Simulation summary

Formula	Space group	System	Functional	Remark	Result
monoclinic gold(III) phosphate	C2/c	-	DFT-r2SCAN	-	D_calc 5.70 g/cm^3; formation energy ΔEcp relative to the most competing phases -123 meV/atom; cohesive energy per atom 4.46 eV atom⁻¹
monoclinic Nb₅Te	P2/m	spin polarisation off	r²SCAN+rVV10	-	ΔHf -0.12 eV atom⁻¹
rhombohedral AgSb₂Te₄	R3̄m	-	r²SCAN+rVV10	-	net spin moment 0.00 μ_B/atom
Hf5MoN6	C2/m	-	DFT-PBEsol	-	D_calc 13.30 g/cm^3; formation energy ΔEcp relative to the most competing phases 53 meV/atom; N(EF) 0.38 per eV per atom
monoclinic Ba₇Sr₅Mo₄N₁₆	P2₁	-	DFT-r2SCAN	-	D_calc 5.22 g/cm^3; formation energy ΔEcp relative to the most competing phases -5 meV/atom; cohesive energy per atom 4.95 eV atom⁻¹
triclinic Fe₁₅O₁₆ (001)	P1	-	DFT-r2SCAN	may be polar	surface energy σ 0.82 J/m^2
triclinic Sc₂Se₅O₁₃	P1̄	-	r²SCAN+rVV10	-	ΔHf -1.62 eV atom⁻¹
triclinic Ba₇CaCr₈F₄₀	P1	-	r²SCAN+U	-	D_calc 4.66 g/cm^3; formation energy ΔEcp relative to the most competing phases 12 meV/atom
Sc9In3N2	P-3m1	(10-11) surface	r²SCAN+rVV10	-	surface energy σ 1.52 J/m^2
Ca5Al5Sn	P-6m2	-	DFT-r2SCAN	-	average volume per atom 25.3 Å3/atom
tetragonal NiMn₂N₂	I4/mmm	-	DFT-r2SCAN	-	ΔHf -0.47 eV atom⁻¹
orthorhombic ZnGaPbBi₃ (017)	Imm2	-	r²SCAN+rVV10	-	surface energy σ 0.45 J/m^2